* rutile GeO2, Au dopant on a Ge site (AuGe), charge -1, spin 1, about D2h symmetry, nucleus: Ge with 6 O at 1.84 to 1.91 Å, 3.44 Å from the atom with the most spin, mean of 4 alike: HSE06 hybrid DFT (remark: the isotropic part lacks core polarization) principal HFCC A(⁷³Ge), smallest in magnitude -0.24 MHz, ⁷³Ge A-tensor principal component (second largest in magnitude) -0.33 MHz, ⁷³Ge principal hyperfine coupling constant (largest in magnitude) -0.65 MHz
* Ge-I, Hg substitutional (HgGe), at the measured lattice, charge -1, spin 1/2, about Cs symmetry, nucleus: Ge with 3 Ge at 2.42 to 2.43 Å and 1 Hg at 2.50 Å, 4.13 Å from the atom with the most spin: HSE06 hybrid DFT (remark: probably depends on the cell's size; sensitive to the k-mesh; rough, as it's sensitive to the k-mesh; the isotropic part lacks core polarization) principal HFCC A(⁷³Ge), smallest in magnitude 4.78 MHz, ⁷³Ge A-tensor principal component (second largest in magnitude) 5.51 MHz, ⁷³Ge principal hyperfine coupling constant (largest in magnitude) 5.78 MHz